First-principles data

Crystal; Space group; Case; Method; Remark; Result
LN-type O₃SnZn; -; -; r²SCAN+rVV10; -; volume 11.2 Å³/atom
tetragonal barium scandium antimonide (BaScSb); I4/mmm, tetragonal; -; r²SCAN+rVV10; -; volume 32.6 Å³/atom
orthorhombic AsFeO₄; C222₁, orthorhombic; -; r²SCAN+U; -; net moment 0.00 μB/atom
orthorhombic Sr-Ca-Pd compound SrCa₂Pd; Cmcm, orthorhombic; -; BEEF-vdW; -; net moment 0.00 μB/atom
single Sn dopant in HfO₂ at a relative chemical potential Δμ(O) of −4 eV; -; -; VASP (PBEsol, Makov-Payne); -; "depth of the first electron 0.444 eV; optical depth of the first electron 1.40 eV; correlation energy U -0.226 eV; binding energy 0.000 eV"
alpha-Cl₂Zn; -; (101)-oriented surface; r²SCAN+rVV10; -; "semilocal ionisation energy 8.89 eV; semilocal electron affinity 4.38 eV"
Ca in 5 nm of Ga18In18N36; -; -; VASP (HSE06 on PBE+U geometries); -; "level above the valence edge 0.5262 eV; barrier to electron capture 0.221 eV; log10 of the SRH lifetime -6.94 s"
tetragonal Sr-Th-Au compound SrTh₃Au₂; P4/mmm, tetragonal; -; DFT (r2SCAN); -; volume 28.9 Å³/atom
TiN on 2.4 nm HfO2 and 0.5 nm SiO2, oxygen plane with 2 C and 1 N; -; -; VASP (PBE); -; "threshold voltage 0.269 V; log10 of the gate leakage -5.30 A/cm²; channel charge 6.99 10¹²/cm²; effective work function 4.47 eV"
half-Heusler AsNaZn; -; (331)-oriented surface; r²SCAN+rVV10; -; surface energy 0.42 J/m2
ZrGa2; Cmcm; -; DFT (r2SCAN); -; energy of formation -0.59 eV/atom
Gd3Y2Pt2Pb; C2/m; -; DFT (r2SCAN); the magnetic order is undecided; net moment 0.00 μB/atom